Compound	Space group	Case	Theory	Remark	Result
Nb₃Ru₄Ni	No. 139	-	MS1	-	density of states within about 0.2 eV of the Fermi level 0.751 states/eV per atom; spin polarisation near the Fermi level -76.43 %; largest spin moment on one atom 0.482 μB
UCuC2	P4/nmm	-	DFT-PBEsol	-	density of states within about 0.2 eV of the Fermi level 0.790 states/eV per atom; spin polarisation near the Fermi level 51.21 %; largest spin moment on one atom 0.586 μB
Ti2NbSiGe5	C2	-	DFT-PBEsol	-	density of states within about 0.2 eV of the Fermi level 0.332 states/eV per atom
MnAuLi	I4mm	on the lattice of MnAuAg	DFT (LDA)	-	density of states within about 0.2 eV of the Fermi level 0.408 states/eV per atom; mean Fermi velocity 5.439 10⁵ m/s; spin polarisation near the Fermi level -26.52 %; largest spin moment on one atom 3.674 μB
Zr₄Si₂CN	No. 164	lattice fixed to that of Ti₄Si₂CN	MS1	-	density of states within about 0.2 eV of the Fermi level 0.293 states/eV per atom
SrAg4Zn	P-6m2	+2% biaxial strain in the (0001) plane	r2SCAN+SOC	doubtful	density of states within about 0.2 eV of the Fermi level 0.409 states/eV per atom
GeSb2Te4	R-3m	+4.5% biaxial strain in the (0001) plane	DFT (LDA)	-	density of states within about 0.2 eV of the Fermi level 0.496 states/eV per atom
rutile TaO₂	-	-3.6% biaxial (110) strain at constant perpendicular cell length	DFT (LDA)	-	density of states within about 0.2 eV of the Fermi level 0.336 states/eV per atom